Simulation summary

1. hydroxylated α-cristobalite SiO2(101) (single silanols, 4.9 OH/nm²), reaction O-AlCl2* + N2H4 → O-AlCl(NHNH2)* + HCl (co-reactant's ligand exchange; following O-H* + AlCl3 → O-AlCl2* + HCl; the grafted Al is bonded to one O and one OH of the surface), periodic cell with a 1.63 nm² cross section: HSE06-D3(BJ)//r²SCAN+rVV10 with a CCSD(T) cluster correction (remark: r2SCAN+rVV10 missed its lab check on barriers; the products lie above the transition state; the saddle covers only part of the step) activation barrier (from the adsorbed state) 1.53 eV, transition-state energy (relative to the separated reactants) 0.33 eV, overall barrier (largest rise from any state to a later one, desorption included) 1.84 eV
2. otherwise clean GaSb(110), reaction AsH3(g) + CH3* → AsH2* + CH4(g) (exchange with a surface group; the molecule's H atom bonds to the surface group's C atom, and the rest of the molecule stays on the surface) at a surface Ga atom, a neighbouring Sb bears H, 1.58 nm² cell: RPBE//r²SCAN+rVV10 (remark: not checked against measurements) activation barrier (from the adsorbed state) 1.16 eV, transition-state energy (relative to the separated reactants) 1.13 eV, reverse barrier (from the adsorbed products) 1.87 eV